DFT results

crystal; theory; remark; result
Pm-3m CsHgF3(100) on P42/mnm MgF2(100); r²SCAN+rVV10; -; "work of separation W_sep 0.81 J m-2; shortest interatomic distance across the interface 1.93 Å; interface dipole Δ -3.19 eV"
tetragonal Pb2ZrTiO6(110) [perovskite (100)] with a tetragonal CuAl2(110) overlayer; r²SCAN+rVV10; this method failed a lab check: work of separation; work of separation W_sep 1.42 J m-2